Calculated properties

Task: estimate the PBEsol result for Au4 Ca5 Pb1 (P4/mmm).
Answer: ΔEf -0.72 eV atom⁻¹